Computed values

| Crystal | Symmetry | Case | Functional | Remark | Average distance from the Ge site to its 2 nearest neighbors [angstrom] |
|---|---|---|---|---|---|
| Sc2ZnGeO6 | P-6m2 | on the lattice of Sc2ZnSiO6 | PBEsol | doubtful | 1.787 |